## ordered Ta0.4375Nb0.5625 (space group Pm-3m), neutral Nb monovacancy (V_Nb) (next to 8 Nb), 32-atom cell
DFT-r2SCAN results
DOS within ~0.4 eV of EF: 1.178 states/eV per atom

## Ta3C2 (tantalum carbide) (space group R-3c), (0001) surface, 9.9 Å film
DFT-r2SCAN results
surface energy γ: 3.61 J/m2